First-principles data

Within HISS, Ga substituting for Hf near the a-HfO₂/a-InGaZn₄O₇ interface (7-coordinated site (all O) in amorphous HfO₂, 6.1 Å away from interface 1) (remark: one site in one model; a metastable level in HSE06; the same calculation in HSE06 missed its lab check) is found to have a 0/-1 trap level above the valence band edge of amorphous InGaZn₄O₇ of 1.81 eV.
Within HISS, an O vacancy near the interface of amorphous Al2O3 on amorphous InGaZn4O7 (2.2 Å into the amorphous InGaZn4O7 from interface 1) (remark: one site in one model; the glass itself may hold the carrier; a lower structure may be missing; the same calculation in HSE06 missed its lab check) is found to have a +2/0 trap level above the valence band edge of amorphous InGaZn₄O₇ of 2.55 eV.